Calculated properties

binary-encounter-Bethe (BEB) theory on Hartree-Fock orbitals with an ωB97M-V threshold gives gaseous ZnFI (name: fluoroiodozinc) (remark: this method missed its lab check) a maximum total ionisation cross section by electron impact of 8.31 Å². r2SCAN+rVV10//rev-vdW-DF2 predicts that the surface reaction (CH3)3CNH2* → CH3C(CH2)(CH3)NH2* + H* on the (111) face of iridium at an initial methylcyclopentadienyl (MeCp) coverage of 1.9 nm⁻² (lateral cell area: 1.61 nm²) (remark: the same calculation in rev-vdW-DF2 missed its lab check on clean surfaces' barriers; any barrier to entering the layer is left out) has an apparent activation barrier, referenced to the gas-phase reactant of -0.71 eV. PBEsol predicts that polar orthorhombic (Pca21) ZrO2 with Mg on 3.12% of the cation sites, compensating vacancies on 1.56% of the O sites and uncompensated vacancies on 1.56% of the O sites (stress-free, one quasi-random Zr31MgO62 cell, uniform polarization reversal with oxygen crossing the cation planes, through Pbcm) (remark: not checked against measurements) has a ferroelectric switching barrier of 124.8 meV per formula unit, an energy of the polarization-reversed state with respect to the starting state, for a fixed dopant arrangement of 8.4 meV per formula unit and a half of the polarisation reversal 2P_s along the c-axis of 65.3 μC/cm². r2SCAN+rVV10 gives one B atom on free-standing pristine monolayer 1H-MoS2 (where it lands) (remark: bonds of the sheet break open) a net spin magnetic moment μ_s of 1 Bohr magnetons. r²SCAN gives an In atom (bonded to 6 O; 3.93 Å from the defect) at an O vacancy holding one H (charge +1; as H on metal; the missing O was bonded to 1 Ga and 3 Zn; nearest metals Zn at 1.8 Å, Zn at 2.0 Å, Zn at 2.3 Å, Ga at 2.9 Å and Zn at 3.4 Å) in a-InGaZnO (In:Ga:Zn = 2:1:3) (remark: such values missed their lab check, which had only other elements; a learned potential made the glass) a C_Q (e²qQ/h) of ¹¹⁵In of -358 MHz and an asymmetry parameter of the nuclear quadrupole interaction of 0.68. r2SCAN with semicore states gives an O atom (bonded to 1 Ga and 3 Zn at 1.88 to 2.11 Å) (the lower in coupling of 2 such) in a-GaZnO (Ga:Zn = 1:1) (undefected host, quenched structure no. 4) (remark: such values missed their lab check; a learned potential made the glass) a ¹⁷O quadrupolar coupling constant C_Q of -2.55 MHz. HSE06 + one-dimensional multiphonon theory predicts that Sn on Hf's site next to interstitial Li in monoclinic HfO2 (P21/c) (net spin 1 μB at charge 0 and 0 μB at charge -1, in a metastable form at charge 0) (remark: one charge is never the lowest (negative U); such values missed their lab check badly, and real capture can be far faster) has a direct nonradiative multiphonon electron capture cross section at room temperature, initial charge state 0 of 3.2e-15 cm², a direct nonradiative multiphonon electron capture cross section at T = 150 K, initial charge state 0 of 3.1e-15 cm², a direct nonradiative multiphonon electron capture cross section at T = 450 K, initial charge state 0 of 3.7e-15 cm², a nonradiative electron capture coefficient at room temperature, direct multiphonon emission, for a center initially in charge state 0 of 3e-08 cm³/s and an activation energy of the electron capture cross-section near 300 K, charge state 0 of 0.01 eV. rev-vdW-DF2//r2SCAN+rVV10 predicts that the reaction Mn* + 2 Cl* + 2 HI(g) → Mn vacancy + MnI2(g) + 2 HCl(g) at a top Mn atom (originally bonded to 5 Cl) on MnCl2(10-14) slab (A = 1.58 nm² per surface cell) (remark: r2SCAN+rVV10 missed its lab check on which materials etch) has an overall energy of reaction per atom etched of 2.13 eV. RPBE//rev-vdW-DF2 gives SiH3SiH2 adsorbed on Mo(321) already carrying 5.4 I adatoms per square nanometre (lateral cell area: 1.11 nm²) (remark: the same calculation in rev-vdW-DF2 missed its lab check on clean surfaces; an adsorbate has partly split; an adsorbed state may be short-lived) an E_form using SiH4 gas and H2 gas as references of -0.26 eV and an adsorption energy penalty vs. the clean surface (positive = weaker binding) of 2.23 eV. HSE06 gives (Mg, W)-codoped t-Hf0.5Zr0.5O2 (P42/nmc) with dopants on 6.25% and 6.25% of cation sites, respectively (stress-free, Hf14Zr14Mg2W2O64 SQS supercell, one configuration) (remark: not checked against measurements; the tetragonal cell is distorted, and is tetragonal only on average) an average high-frequency dielectric constant ε_∞ of 4.52. r²SCAN gives a Ga atom (bonded to 6 O; to 5 O without the defect; 3.01 Å from the defect) at an O vacancy holding one H (charge +1; as H on metal; the missing O was bonded to 1 In and 2 Ga; nearest metals Ga at 1.8 Å, Ga at 1.9 Å, In at 2.1 Å, Ga at 3.0 Å and Ga at 3.3 Å) in a-InGaO (In:Ga = 1:2) (remark: such values missed their lab check; a learned potential made the glass) a ⁷¹Ga quadrupole coupling constant (C_Q) of 19.3 MHz and an asymmetry parameter of the nuclear quadrupole interaction of 0.48. RPBE//rev-vdW-DF2 predicts that the reaction SiCl3OH* → SiCl2OH* + Cl* on Si-terminated Mo5Si3(110) has an apparent activation barrier, referenced to the gas-phase reactant of 1.01 eV. r²SCAN gives the 3C polytype of SiC (F-43m) with titanium substituting for 3.12% of the silicon at a dopant density of 1.5×10²¹ cm⁻³ (neutral dopants arranged periodically, fixed undoped r2SCAN cell, without spin-orbit interaction) (remark: the same calculation in HSE06 missed its lab check) a calculated energy gap change due to doping, between the band edges of host character of 0.110 eV. HSE06 gives Os on Si's site in β-Si3N4 (P63/m) (charge +2, spin 1, about Cs symmetry, nucleus: Si with 4 N at 1.70 to 1.79 Å, 3.17 Å from the atom with the most spin) (remark: the ground state is unsure; the isotropic part lacks core polarization) an isotropic hyperfine constant a(²⁹Si) of -2.05 MHz and an anisotropic ²⁹Si hyperfine constant b (A∥ = a + 2b) of -0.87 MHz. scalar-relativistic r2SCAN gives a neutral Hf atom interacting with a neutral Tl atom in vacuum (most stable electronic state found) an energy separation of the two lowest-lying electronic configurations found at an internuclear distance of 0.45 Å of 0.01 eV, an energy separation of the two lowest-lying electronic configurations found at an internuclear distance of 0.6 Å of 0.82 eV, an energy separation of the two lowest-lying electronic configurations found at an internuclear distance of 0.7 Å of 0.25 eV, an energy separation of the two lowest-lying electronic configurations found at an internuclear distance of 0.8 Å of 0.43 eV, an energy separation of the two lowest-lying electronic configurations found at an internuclear distance of 0.9 Å of 0.29 eV and an energy separation of the two lowest-lying electronic configurations found at an internuclear distance of 1 Å of 0.04 eV. PBE0-D3(BJ)//ωB97X-D3(BJ) predicts that the gas-phase dissociative ionization e⁻ + Ni(CO)2(NCMe) → Ni(CO)2⁺ + MeCN + 2 e⁻ (NCMe: acetonitrile) (remark: not checked against measurements) has a thermochemical threshold E_th(0 K) of 8.56 eV. r²SCAN gives Ga2O3 (No. 167) (corundum prototype, shear system (0001)[2-1-10], all other strains free to relax) an energy increase ΔE relative to the unsheared crystal at 15.1% shear strain of 51.7 meV atom⁻¹, an energy increase ΔE relative to the unsheared crystal at 15.8% shear strain of 55.3 meV atom⁻¹, an energy increase ΔE relative to the unsheared crystal at 16.2% shear strain of 57.9 meV atom⁻¹, an energy increase ΔE relative to the unsheared crystal at 16.6% shear strain of 60.4 meV atom⁻¹ and an energy increase ΔE relative to the unsheared crystal at 17.5% shear strain of 63.4 meV atom⁻¹. harmonic transition-state theory on RPBE//rev-vdW-DF2 predicts that the reaction AlH3(N(CH3)3)* → AlH3* + N(CH3)3* on Al-terminated θ-CuAl2(001) precovered with 21.9 Cu per nm² (lateral cell area: 1.46 nm²) (remark: the layer has a lower arrangement that the search missed; the surface itself rearranges; counts from the reactant's rearranged layer; the layer is metastable; may be too fast, as any rise to the separated fragments isn't counted) has a common logarithm of the reaction probability per molecule striking the surface from the gas at 300 °C of 0.0. HISS predicts that O interstitial (O_i) near the interface, o-Hf0.5Zr0.5O2(100) on a-SiO2 (interface 1, 1.2 Å into a-SiO2, charge +2: bonded to 1 O + 1 Si, charge -2: bonded to 1 Hf + 1 Si) (remark: one site in one model; includes a wider rearrangement of the stack; the defect moves or rebonds away from this site; its depth differs with its charge; the same calculation in HSE06 missed its lab check) has an E(+2/+1) − E_v, orthorhombic Hf0.5Zr0.5O2 of 1.18 eV and an E(+1/0) − E_v, orthorhombic Hf0.5Zr0.5O2 of 2.32 eV. RPBE ΔSCF on r2SCAN+rVV10 geometries predicts that a C atom (bonded to 3 H and N; one of 2 alike) of intact adsorbed HNMe2 on pristine W(110) (adsorbate coverage of 0.88 per nm²) (remark: its lab check passed, but had no case like this) has a C 1s binding energy (referenced to the Fermi level, calibrated to one measured line) of 285.75 eV. r²SCAN gives diffusion of the pair of substitutional P and a vacancy on Al sites along the Σ5 (210)[001] symmetric tilt grain boundary in L12 Al3Sc (remark: not checked against measurements) a defect segregation energy with respect to bulk Al3Sc (negative = bound) of -1.68 eV. PBE0-D3(BJ)/SMD//B3LYP-D4 predicts that the reaction of H2O2 with Ge(GeH3)3(OGeH3) in water to give H2O and Ge(GeH3)2(OGeH3)2 (non-ionized species at 1 mol·L⁻¹ in pure water, solvent not modeled explicitly) (remark: checked against only a few measurements) has a reaction free energy at 25 °C of -347.7 kJ mol⁻¹. ωB97M-V/SMD//B3LYP-D4 predicts that the intermediate in the aqueous cleavage of the Si-Si bond of SiF-Si at a corner of a ten-atom cage cut from silicon and capped with H, as on a (111) face (a cluster model of silicon) by OH⁻ with N(CH3)4⁺ (3 further explicit waters, etchant at 1 mol/L, its parts already together, associative path; at this point: adduct) has a Si-Si WBO (bond to leaving group) of 0.91, an intrinsic atomic orbital partial charge on the central silicon atom of 0.81 e, an IAO charge q(Si) of the leaving atom of 0.14 e and a bond order (Wiberg) of the new Si–O linkage of 0.66. r²SCAN gives sulfur at the coincidence-lattice interface between Ru(0001) and the Ta-terminated (0001) face of WC-type TaN (site of lowest segregation energy, one solute atom per 1.01 nm², near-coincidence match of 16:13 surface cells, in-plane rotation 13.9°, misfit accommodated by straining TaN 2.2% and 2.2%) (remark: an idealized interface, with no sites tried inside the TaN) a distance from the S solute to the nearest Ru atom of 2.30 Å, a distance from the S solute to the nearest Ta atom of 2.52 Å, a S solute charge from Bader analysis of -0.74 e and a V_Vor(S solute) of 13.3 Å³. HSE06 predicts that Mo substituting for Sn in tetragonal rutile SnO2 (charge 0, spin 1, about C2h symmetry, nucleus: Sn with 6 O at 2.06 to 2.08 Å, 3.2 Å from the atom with the most spin, mean of 2 alike) (remark: the isotropic part lacks core polarization) has a smallest-magnitude ¹¹⁹Sn A-tensor principal component of -375 MHz, a ¹¹⁹Sn HFC tensor principal value (second largest in magnitude) of -375 MHz and a principal ¹¹⁹Sn hyperfine coupling constant of largest magnitude of -389 MHz. HSE06 gives a substitutional Pt impurity next to a substitutional Sb impurity in diamond cubic Si (No. 227) (total spin moment of 1 μB in the 0 charge state and 0 μB in the -1 charge state) (remark: the spin is unsure; such energies were too low in their lab check) a vertical defect-to-conduction-band transition energy, initial charge -1 of 0.43 eV, a vertical photoluminescence energy for hole capture at charge -1 of 0.71 eV and a vertical optical ionization energy, hole to the valence band, initial charge state 0 of 1.11 eV. ωB97M-V/C-PCM//B3LYP-D4 gives H3PO4 attack on a Ti(OH)F2-OTi(OH)3 cluster representing TiO2 with Ti–O bond rupture in aqueous medium (3 additional explicit H₂O, etchant at 1 mol L⁻¹, path starting with binding of the new group at the metal center) (remark: this method missed its lab check; the metal has fewer neighbors than in many solids, so may react far more easily than its film; the metal may hold too few waters; ωB97M-V's barriers on metals are below measured ones; forms with a further bridge, which can be much lower, were left out) a free energy of activation ΔG_act (25 °C, max. rise from reactants or any prior minimum) of 73.7 kJ mol⁻¹ and a log10(k_Eyring/s⁻¹) per bond at 25 °C with 1 mol/L etchant of -0.1. r²SCAN gives an O atom (bonded to 1 In, 1 Ga and 2 Zn; 2.91 Å from the defect) at interstitial H (charge -1; as a hydroxyl; nearest metals Ga at 2.4 Å, Ga at 2.5 Å, In at 2.6 Å, In at 2.7 Å and Zn at 3.2 Å) in a-InGaZnO (In:Ga:Zn = 3:1:2) (remark: not checked against measurements; a learned potential made the glass; it may ionize in a larger cell; metals trap two of the electrons, and in HSE06 such forms are almost never as stable as charge +1; without the cell's charged background, about 0.2 eV higher per unit of positive charge; with the core hole its sign may differ) an initial-state O 1s core-level shift (CLS) from the mean O binding energy in the defect-free film of 0.41 eV and a defect-induced initial-state shift in the O 1s binding energy of the same atom of -0.25 eV. r²SCAN predicts that Si substituting for Al in RuAl (No. 221) (isostructural with CsCl, 108 atomic sites per supercell) has a Bader charge on Si of 0.59 e, a closest Si-Ru contact of 2.53 Å, an off-centre shift of silicon relative to its lattice site of 0.00 Å, a coordination number of Si of 8, a relaxation volume of -2.3 Å³ and a hydrostatic component of the elastic dipole, Tr(P)/3 of -3.2 eV. transition-state theory on r2SCAN+rVV10 predicts that the etch step (*N)(*O)2SiF + HF(g) + HF(g) → (*N)(*O)SiF2 + *OH + HF(g) (HF breaking the Si-O back bond, with a second HF as the proton's relay) on amorphous Si2N2O surface bearing 1.7 NH2 groups, 3.4 OH groups and 3.4 NH groups per square nanometer (initial d(Si–F) = 1.59 Å, d(Si–O) = 1.62 and 1.62 Å, d(Si–N) = 1.70 Å at the reacting Si, cleaved bond 1.62 Å, cell area 1.18 nm²) (remark: this method missed its lab check on barriers; its edge-sharing tetrahedra may be unusually reactive; one patch of a glass that a learned potential made; one site of one small amorphous model; the surface is metastable, as it has a lower form) has a base-10 logarithm of the first-order rate constant in s⁻¹ for reaction of the adsorbed reactant at 25 °C of -6.4, a base-10 logarithm of the first-order rate constant in s⁻¹ for reaction of the adsorbed reactant at 250 °C of 1.5 and a base-10 logarithm of the first-order rate constant in s⁻¹ for reaction of the adsorbed reactant at 600 °C of 5.7. LAK on r2SCAN geometries predicts that an O atom (bonded to 3 In; 3.05 Å from the defect) at an O vacancy holding one H (charge +1; as H on metal; the missing O was bonded to 4 In; nearest metals In at 2.1 Å, In at 2.3 Å, In at 2.3 Å, In at 2.5 Å and In at 3.1 Å) in a-InGaZnO (In:Ga:Zn = 3:1:1) (remark: such values missed their lab check; a learned potential made the glass) has a ¹⁷O quadrupolar coupling constant C_Q of 3.83 MHz. HSE06 + one-dimensional multiphonon theory predicts that Ba substituting for Zr in monoclinic ZrO2 (No. 14) (total spin moment of 2 μB in the +2 charge state and 1 μB in the +1 charge state) (remark: the same atoms are lower as another defect; the carrier changes its orbital on the way; the host also self-traps holes; from an extrapolated curve; such values missed their lab check badly, and real capture can be far faster) has a hole capture cross-section σ_p at room temperature via direct multiphonon emission, defect charge q = +1 before capture of 7e-18 cm², a hole capture cross-section σ_p at 150 K via direct multiphonon emission, defect charge q = +1 before capture of 4.2e-19 cm², a hole capture cross-section σ_p at 450 K via direct multiphonon emission, defect charge q = +1 before capture of 2.9e-17 cm², a hole capture coefficient C_p at room temperature by direct multiphonon capture, initial charge state +1 of 4.5e-11 cm³/s and an E_a of the hole-capture cross-section σ_p(T) around 300 K (initial charge state q = +1) of 0.10 eV.